First-principles data

DFT-r2SCAN gives MoB3 (molybdenum triboride) in #166 a lowest ω_opt(Γ) (< 0 if imaginary) of 244.8 cm^-1.